Calculated properties

aqueous conversion of [Ba(H2PO4)(H2O)8]⁺ (tricapped trigonal prismatic, singlet, ligand bound by 1 phosphoryl O, protonated at phosphoryl O ×2) to [Ba(H2PO4)(H2O)7]⁺ (square antiprismatic, singlet, ligand bound by 1 phosphoryl O, protonated at phosphoryl O ×2), balanced by liquid water; ligand, in any protonation state: phosphate / ωB97M-V/SMD//B3LYP-D4 with no outer waters (remark: not checked against measurements) / standard Gibbs energy change at 25 °C -7.6 kJ/mol
aqueous conversion of [Fe(C2H3N3)(H2O)5]³⁺ (octahedral, sextet, ligand bound by 1 ring N, protonated at ring N) to [Fe(C2H4N3)(OH)(H2O)4]³⁺ (octahedral, sextet, ligand bound by 1 ring N, protonated at ring N ×2), balanced by liquid water; ligand, in any protonation state: 1,2,4-triazole / ωB97M-V/SMD//B3LYP-D4 with no outer waters (remark: not checked against measurements) / standard Gibbs energy change at 25 °C 10.0 kJ/mol